Relaxed structures from a DFT study of RuCl2(CO)3 adsorbed on Al-terminated RuAl(100) precovered with 22.3 Ru per nm²

They can include metastable forms and reference structures, such as a clean host or a free molecule. Learned potentials proposed many of the starting structures, and made any amorphous part.

A slab (Al48C3Cl2O3Ru61, net moment 1.1 μB), relaxed in rev-vdW-DF2 with the first 48 atoms held:
117
Lattice="10.7907 0 0 -4.1503 9.9606 0 0 0 30" pbc="T T F"
Al 0 0 6
Al 4.15 0.83 6
Al 8.3 1.66 6
Al 1.66 2.49 6
Al 5.81 3.32 6
Al -0.83 4.15 6
Al 3.32 4.98 6
Al 7.471 5.81 6
Al 0.83 6.64 6
Al 4.98 7.471 6
Al -1.66 8.3 6
Al 2.49 9.131 6
Ru 2.075 0.415 7.496
Ru 6.225 1.245 7.496
Ru -0.415 2.075 7.496
Ru 3.735 2.905 7.496
Ru 7.886 3.735 7.496
Ru 1.245 4.565 7.496
Ru 5.395 5.395 7.496
Ru -1.245 6.225 7.496
Ru 2.905 7.056 7.496
Ru 7.055 7.886 7.496
Ru 0.415 8.716 7.496
Ru 4.565 9.546 7.496
Al 0 0 8.993
Al 4.15 0.83 8.993
Al 8.3 1.66 8.993
Al 1.66 2.49 8.993
Al 5.81 3.32 8.993
Al -0.83 4.15 8.993
Al 3.32 4.98 8.993
Al 7.471 5.81 8.993
Al 0.83 6.64 8.993
Al 4.98 7.471 8.993
Al -1.66 8.3 8.993
Al 2.49 9.131 8.993
Ru 2.075 0.415 10.489
Ru 6.225 1.245 10.489
Ru -0.415 2.075 10.489
Ru 3.735 2.905 10.489
Ru 7.886 3.735 10.489
Ru 1.245 4.565 10.489
Ru 5.395 5.395 10.489
Ru -1.245 6.225 10.489
Ru 2.905 7.056 10.489
Ru 7.055 7.886 10.489
Ru 0.415 8.716 10.489
Ru 4.565 9.546 10.489
Al 8.322 1.647 11.94
Al 5.784 3.339 11.944
Al 4.136 0.829 11.97
Al 1.661 2.488 11.978
Al -0.817 4.151 11.97
Al 3.298 4.995 11.973
Al 7.464 5.825 11.971
Al 0.832 6.639 11.985
Al 4.982 7.471 11.978
Al -1.658 8.299 11.982
Al 2.494 9.118 11.97
Al -4.126 9.945 11.97
Ru 6.234 1.27 13.414
Ru 7.866 3.721 13.415
Ru 2.094 0.394 13.528
Ru -0.395 2.039 13.476
Ru 3.712 2.939 13.484
Ru 1.231 4.574 13.532
Ru 5.352 5.406 13.485
Ru -1.239 6.234 13.509
Ru 2.888 7.063 13.526
Ru 7.079 7.877 13.531
Ru 0.411 8.707 13.512
Ru 4.605 9.543 13.473
Al 4.213 0.877 14.826
Al 8.294 1.662 14.819
Al 5.795 3.331 14.844
Al -0.895 4.106 14.811
Al 7.452 5.737 14.824
Al 2.512 9.207 14.814
Al 1.66 2.473 14.898
Al 4.986 7.489 14.894
Al 3.251 5.02 14.963
Al 0.807 6.653 14.982
Al -1.621 8.271 14.987
Al -4.085 9.915 14.957
Ru 6.26 1.302 16.468
Ru -0.486 2.082 16.479
Ru 3.746 2.88 16.518
Ru 7.849 3.682 16.483
Ru 5.396 5.407 16.508
Ru 4.523 9.603 16.492
Ru 2.361 0.521 16.581
Ru 0.95 4.388 16.579
Ru -1.441 5.906 16.615
Ru 2.961 7.372 16.573
Ru 7.06 7.566 16.587
Ru 0.628 9.004 16.585
Ru 3.132 5.091 17.638
Ru 0.748 6.686 17.573
Ru -1.513 8.192 17.617
Ru -4.008 9.861 17.634
Ru 8.305 1.683 18.014
Ru 1.613 2.438 17.985
Ru 5.807 3.355 17.989
Ru 5.005 7.529 18.001
Ru 4.335 1.027 18.176
Ru -1.01 3.881 18.196
Ru 7.305 5.551 18.185
Ru 2.622 9.379 18.178
C 8.461 2.368 19.879
C 6.373 3.759 19.862
O 9.36 3.171 20.192
O 6.775 4.896 20.175
Ru 6.626 1.887 20.316
Cl 4.089 1.173 20.448
Cl 2.856 9.215 20.449
C 6.833 2.192 22.167
O 7.019 2.464 23.271

A slab (Al48C3Cl2O3Ru61, net moment 1 μB), relaxed in rev-vdW-DF2 with the first 48 atoms held:
117
Lattice="10.7907 0 0 -4.1503 9.9606 0 0 0 30" pbc="T T F"
Al 0 0 6
Al 4.15 0.83 6
Al 8.3 1.66 6
Al 1.66 2.49 6
Al 5.81 3.32 6
Al -0.83 4.15 6
Al 3.32 4.98 6
Al 7.471 5.81 6
Al 0.83 6.64 6
Al 4.98 7.471 6
Al -1.66 8.3 6
Al 2.49 9.131 6
Ru 2.075 0.415 7.496
Ru 6.225 1.245 7.496
Ru -0.415 2.075 7.496
Ru 3.735 2.905 7.496
Ru 7.886 3.735 7.496
Ru 1.245 4.565 7.496
Ru 5.395 5.395 7.496
Ru -1.245 6.225 7.496
Ru 2.905 7.056 7.496
Ru 7.055 7.886 7.496
Ru 0.415 8.716 7.496
Ru 4.565 9.546 7.496
Al 0 0 8.993
Al 4.15 0.83 8.993
Al 8.3 1.66 8.993
Al 1.66 2.49 8.993
Al 5.81 3.32 8.993
Al -0.83 4.15 8.993
Al 3.32 4.98 8.993
Al 7.471 5.81 8.993
Al 0.83 6.64 8.993
Al 4.98 7.471 8.993
Al -1.66 8.3 8.993
Al 2.49 9.131 8.993
Ru 2.075 0.415 10.489
Ru 6.225 1.245 10.489
Ru -0.415 2.075 10.489
Ru 3.735 2.905 10.489
Ru 7.886 3.735 10.489
Ru 1.245 4.565 10.489
Ru 5.395 5.395 10.489
Ru -1.245 6.225 10.489
Ru 2.905 7.056 10.489
Ru 7.055 7.886 10.489
Ru 0.415 8.716 10.489
Ru 4.565 9.546 10.489
Al 4.157 0.836 11.97
Al 8.298 1.654 11.971
Al 1.665 2.499 11.969
Al 5.809 3.312 11.974
Al -0.825 4.157 11.971
Al 3.314 4.97 11.968
Al 7.475 5.817 11.971
Al 0.824 6.628 11.969
Al 4.982 7.481 11.971
Al -1.667 8.293 11.971
Al 2.499 9.139 11.973
Al 6.632 9.957 11.969
Ru 2.066 0.426 13.463
Ru 6.235 1.243 13.492
Ru -0.411 2.081 13.479
Ru 3.73 2.907 13.501
Ru 7.896 3.737 13.477
Ru 1.247 4.562 13.5
Ru 5.381 5.397 13.467
Ru -1.243 6.218 13.501
Ru 2.906 7.049 13.464
Ru 7.044 7.893 13.485
Ru 0.421 8.699 13.464
Ru 4.569 9.553 13.509
Al 0.023 0.039 14.916
Al 4.142 0.77 14.858
Al 8.325 1.695 14.911
Al 1.624 2.485 14.935
Al 5.838 3.359 14.893
Al -0.811 4.115 14.934
Al 3.324 4.999 14.928
Al 7.418 5.795 14.876
Al 0.854 6.641 14.915
Al 4.956 7.443 14.919
Al -1.652 8.341 14.875
Al 2.481 9.093 14.913
Ru 3.783 2.767 16.365
Ru -1.348 6.23 16.375
Ru 6.207 1.266 16.462
Ru 7.091 7.891 16.468
Ru 4.594 9.568 16.47
Ru 2.096 0.381 16.602
Ru 7.865 3.751 16.598
Ru 1.267 4.595 16.623
Ru 5.412 5.418 16.633
Ru 2.874 6.996 16.567
Ru 0.392 8.723 16.57
Ru -0.384 2.118 16.708
Ru 4.194 0.876 18.045
Ru 8.226 1.61 18.011
Ru 1.821 2.507 18.049
Ru 5.752 3.251 18.027
Ru 7.538 5.864 18.05
Ru -1.683 8.202 18.037
Ru -0.864 4.31 18.055
Ru 3.404 4.752 18.099
Ru 0.654 6.672 18.09
Ru 5.04 7.679 18.108
Ru 2.541 9.22 18.097
Ru 6.568 9.82 18.064
Ru 2.841 6.719 19.287
Cl 3.818 2.813 19.663
Cl -1.324 6.269 19.669
C 5.879 8.732 19.674
C 2.518 9.803 19.878
O 5.96 8.72 20.849
O 6.655 0.145 21
C 2.795 6.313 21.136
O 2.755 6.002 22.249

A slab (Al48C3Cl2O3Ru61, net moment 1.3 μB), relaxed in rev-vdW-DF2 with the first 48 atoms held:
117
Lattice="10.7907 0 0 -4.1503 9.9606 0 0 0 30" pbc="T T F"
Al 0 0 6
Al 4.15 0.83 6
Al 8.3 1.66 6
Al 1.66 2.49 6
Al 5.81 3.32 6
Al -0.83 4.15 6
Al 3.32 4.98 6
Al 7.471 5.81 6
Al 0.83 6.64 6
Al 4.98 7.471 6
Al -1.66 8.3 6
Al 2.49 9.131 6
Ru 2.075 0.415 7.496
Ru 6.225 1.245 7.496
Ru -0.415 2.075 7.496
Ru 3.735 2.905 7.496
Ru 7.886 3.735 7.496
Ru 1.245 4.565 7.496
Ru 5.395 5.395 7.496
Ru -1.245 6.225 7.496
Ru 2.905 7.056 7.496
Ru 7.055 7.886 7.496
Ru 0.415 8.716 7.496
Ru 4.565 9.546 7.496
Al 0 0 8.993
Al 4.15 0.83 8.993
Al 8.3 1.66 8.993
Al 1.66 2.49 8.993
Al 5.81 3.32 8.993
Al -0.83 4.15 8.993
Al 3.32 4.98 8.993
Al 7.471 5.81 8.993
Al 0.83 6.64 8.993
Al 4.98 7.471 8.993
Al -1.66 8.3 8.993
Al 2.49 9.131 8.993
Ru 2.075 0.415 10.489
Ru 6.225 1.245 10.489
Ru -0.415 2.075 10.489
Ru 3.735 2.905 10.489
Ru 7.886 3.735 10.489
Ru 1.245 4.565 10.489
Ru 5.395 5.395 10.489
Ru -1.245 6.225 10.489
Ru 2.905 7.056 10.489
Ru 7.055 7.886 10.489
Ru 0.415 8.716 10.489
Ru 4.565 9.546 10.489
Al 3.328 4.978 11.939
Al 4.155 0.833 11.982
Al 8.309 1.656 11.966
Al 1.668 2.477 11.967
Al 5.828 3.312 11.967
Al -0.853 4.15 11.967
Al 7.47 5.804 11.985
Al 0.789 6.67 11.958
Al 4.995 7.465 11.968
Al -1.671 8.307 11.989
Al 2.479 9.15 11.968
Al -4.125 9.944 11.986
Ru 1.219 4.597 13.409
Ru 2.865 7.07 13.416
Ru 2.086 0.415 13.538
Ru 6.264 1.25 13.511
Ru -0.404 2.05 13.485
Ru 3.765 2.918 13.468
Ru 7.897 3.696 13.516
Ru 5.398 5.365 13.477
Ru -1.28 6.238 13.517
Ru 7.057 7.871 13.543
Ru 0.385 8.746 13.518
Ru 4.591 9.545 13.478
Al 1.667 2.559 14.795
Al -0.799 4.139 14.841
Al 3.246 5.021 14.771
Al 4.913 7.448 14.794
Al 2.511 9.113 14.845
Al 4.216 0.923 14.912
Al 8.398 1.587 14.945
Al 7.432 5.714 14.925
Al 0.781 6.671 14.879
Al 5.86 3.287 14.952
Al -1.699 8.315 14.983
Al -4.14 9.949 14.976
Ru 5.137 5.456 16.44
Ru 3.577 3.1 16.456
Ru 1.214 4.622 16.462
Ru -1.342 6.05 16.542
Ru 2.849 7.056 16.473
Ru 0.489 8.906 16.521
Ru 2.227 0.745 16.578
Ru 6.508 1.036 16.647
Ru -0.174 2.277 16.584
Ru 8.178 3.546 16.639
Ru 6.771 7.627 16.586
Ru 4.456 9.234 16.627
Ru -1.792 8.369 17.541
Ru 5.835 3.299 17.556
Ru -4.053 9.892 17.567
Ru 4.325 1.112 17.907
Ru 8.681 1.41 17.937
Ru 7.26 5.541 17.857
Ru 0.746 6.749 17.908
Ru 3.208 5.072 18.04
Ru 1.772 2.763 18.197
Ru -0.655 4.234 18.182
Ru 4.762 7.203 18.224
Ru 2.399 8.917 18.173
C 1.283 7.151 19.802
C 3.364 5.754 19.901
O 1.709 8.274 20.129
O 4.282 6.529 20.223
Ru 1.512 5.285 20.294
Cl -0.964 4.48 20.439
Cl 2.009 2.649 20.468
C 1.69 5.616 22.144
O 1.856 5.899 23.249

A slab (Al48C3Cl2O3Ru61, net moment 2.3 μB), relaxed in rev-vdW-DF2 with the first 48 atoms held:
117
Lattice="10.7907 0 0 -4.1503 9.9606 0 0 0 30" pbc="T T F"
Al 0 0 6
Al 4.15 0.83 6
Al 8.3 1.66 6
Al 1.66 2.49 6
Al 5.81 3.32 6
Al -0.83 4.15 6
Al 3.32 4.98 6
Al 7.471 5.81 6
Al 0.83 6.64 6
Al 4.98 7.471 6
Al -1.66 8.3 6
Al 2.49 9.131 6
Ru 2.075 0.415 7.496
Ru 6.225 1.245 7.496
Ru -0.415 2.075 7.496
Ru 3.735 2.905 7.496
Ru 7.886 3.735 7.496
Ru 1.245 4.565 7.496
Ru 5.395 5.395 7.496
Ru -1.245 6.225 7.496
Ru 2.905 7.056 7.496
Ru 7.055 7.886 7.496
Ru 0.415 8.716 7.496
Ru 4.565 9.546 7.496
Al 0 0 8.993
Al 4.15 0.83 8.993
Al 8.3 1.66 8.993
Al 1.66 2.49 8.993
Al 5.81 3.32 8.993
Al -0.83 4.15 8.993
Al 3.32 4.98 8.993
Al 7.471 5.81 8.993
Al 0.83 6.64 8.993
Al 4.98 7.471 8.993
Al -1.66 8.3 8.993
Al 2.49 9.131 8.993
Ru 2.075 0.415 10.489
Ru 6.225 1.245 10.489
Ru -0.415 2.075 10.489
Ru 3.735 2.905 10.489
Ru 7.886 3.735 10.489
Ru 1.245 4.565 10.489
Ru 5.395 5.395 10.489
Ru -1.245 6.225 10.489
Ru 2.905 7.056 10.489
Ru 7.055 7.886 10.489
Ru 0.415 8.716 10.489
Ru 4.565 9.546 10.489
Al 10.774 0.009 11.961
Al 4.167 0.82 11.961
Al 8.298 1.655 11.987
Al 1.632 2.501 11.96
Al 5.826 3.309 11.961
Al -0.837 4.145 11.983
Al 3.299 5.003 11.96
Al 7.491 5.79 11.966
Al 0.832 6.649 11.983
Al 4.966 7.482 11.961
Al -1.633 8.289 11.966
Al 2.494 9.135 11.987
Ru 2.069 0.416 13.435
Ru 3.71 2.922 13.422
Ru 5.392 5.401 13.434
Ru 7.07 7.876 13.433
Ru 6.226 1.245 13.523
Ru -0.423 2.063 13.516
Ru 7.88 3.718 13.523
Ru 1.232 4.574 13.497
Ru -1.235 6.219 13.506
Ru 2.913 7.067 13.516
Ru 0.429 8.728 13.523
Ru 4.576 9.539 13.524
Al 4.077 0.897 14.825
Al 5.722 3.363 14.826
Al 1.678 2.488 14.872
Al -0.832 4.121 14.929
Al 3.329 4.965 14.872
Al 7.444 5.832 14.866
Al 0.856 6.654 14.93
Al 5.053 7.433 14.864
Al -1.691 8.317 14.867
Al -4.088 9.908 14.865
Al 8.31 1.618 14.954
Al 2.533 9.139 14.953
Ru 5.969 1.417 16.511
Ru -0.244 1.91 16.535
Ru 7.652 3.769 16.471
Ru 1.293 4.533 16.532
Ru -1.297 6.258 16.503
Ru 3.124 6.963 16.534
Ru 0.294 8.921 16.47
Ru 2.079 0.416 16.586
Ru 3.664 2.953 16.582
Ru 5.398 5.393 16.585
Ru 7.153 7.819 16.647
Ru 4.859 9.349 16.601
Ru 8.235 1.57 17.574
Ru 2.548 9.226 17.573
Ru -0.965 4.061 17.807
Ru 0.86 6.8 17.804
Ru 4.077 0.93 18.103
Ru 1.634 2.479 18.123
Ru 5.691 3.351 18.102
Ru 3.323 5.011 18.121
Ru 7.521 5.69 18.095
Ru -1.531 8.301 18.092
Ru 5.125 7.368 18.161
Ru -4 9.865 18.16
C -1.306 4.724 19.637
C 0.119 6.867 19.634
Ru 0.605 4.998 20.03
O 8.382 5.15 20.024
O -0.699 7.721 20.021
Cl 1.29 2.468 20.389
Cl 3.211 5.343 20.386
C 0.249 5.25 21.858
O -0.043 5.459 22.953

A slab (Al48Ru60, net moment 3 μB), relaxed in rev-vdW-DF2 with the first 48 atoms held:
108
Lattice="10.7907 0 0 -4.1503 9.9606 0 0 0 30" pbc="T T F"
Al 0 0 6
Al 4.15 0.83 6
Al 8.3 1.66 6
Al 1.66 2.49 6
Al 5.81 3.32 6
Al -0.83 4.15 6
Al 3.32 4.98 6
Al 7.471 5.81 6
Al 0.83 6.64 6
Al 4.98 7.471 6
Al -1.66 8.3 6
Al 2.49 9.131 6
Ru 2.075 0.415 7.496
Ru 6.225 1.245 7.496
Ru -0.415 2.075 7.496
Ru 3.735 2.905 7.496
Ru 7.886 3.735 7.496
Ru 1.245 4.565 7.496
Ru 5.395 5.395 7.496
Ru -1.245 6.225 7.496
Ru 2.905 7.056 7.496
Ru 7.055 7.886 7.496
Ru 0.415 8.716 7.496
Ru 4.565 9.546 7.496
Al 0 0 8.993
Al 4.15 0.83 8.993
Al 8.3 1.66 8.993
Al 1.66 2.49 8.993
Al 5.81 3.32 8.993
Al -0.83 4.15 8.993
Al 3.32 4.98 8.993
Al 7.471 5.81 8.993
Al 0.83 6.64 8.993
Al 4.98 7.471 8.993
Al -1.66 8.3 8.993
Al 2.49 9.131 8.993
Ru 2.075 0.415 10.489
Ru 6.225 1.245 10.489
Ru -0.415 2.075 10.489
Ru 3.735 2.905 10.489
Ru 7.886 3.735 10.489
Ru 1.245 4.565 10.489
Ru 5.395 5.395 10.489
Ru -1.245 6.225 10.489
Ru 2.905 7.056 10.489
Ru 7.055 7.886 10.489
Ru 0.415 8.716 10.489
Ru 4.565 9.546 10.489
Al 3.338 4.968 11.942
Al 4.156 0.834 11.985
Al 8.303 1.658 11.97
Al 1.675 2.472 11.964
Al 5.828 3.308 11.975
Al -0.86 4.154 11.966
Al 7.469 5.803 11.985
Al 0.786 6.67 11.95
Al 5.003 7.463 11.964
Al -1.681 8.314 11.992
Al 2.475 9.156 11.966
Al -4.122 9.942 11.99
Ru 1.225 4.596 13.394
Ru 2.869 7.062 13.394
Ru 6.256 1.25 13.529
Ru -0.399 2.062 13.466
Ru 3.77 2.905 13.487
Ru 7.892 3.705 13.529
Ru 5.409 5.363 13.487
Ru -1.287 6.25 13.51
Ru 0.376 8.745 13.51
Ru 4.583 9.536 13.466
Ru 2.095 0.424 13.561
Ru 7.055 7.864 13.561
Al 1.673 2.586 14.79
Al -0.795 4.17 14.832
Al 3.268 5.015 14.762
Al 0.788 6.668 14.833
Al 4.897 7.422 14.79
Al 2.486 9.091 14.832
Al 10.787 0.002 14.941
Al 8.408 1.589 14.914
Al 4.227 0.883 14.962
Al 5.841 3.3 14.969
Al 7.451 5.719 14.962
Al -1.701 8.328 15.002
Ru -0.192 2.285 16.538
Ru 3.538 3.165 16.544
Ru 1.24 4.669 16.453
Ru 5.079 5.477 16.544
Ru 2.808 7.021 16.453
Ru 4.457 9.258 16.537
Ru 2.151 0.797 16.574
Ru 6.518 1.038 16.607
Ru 8.189 3.544 16.608
Ru -1.213 6.14 16.588
Ru 6.733 7.668 16.574
Ru 0.506 8.719 16.588
Ru 5.84 3.3 17.534
Ru -1.83 8.415 17.569
Ru -4.079 9.913 17.553
Ru 4.318 1.069 17.717
Ru 7.314 5.563 17.717
Ru 8.656 1.422 17.926
Ru 0.85 6.627 18.041
Ru -0.602 4.199 18.122
Ru 2.534 8.902 18.122
Ru 1.669 2.866 18.212
Ru 3.102 5.126 18.153
Ru 4.638 7.318 18.212
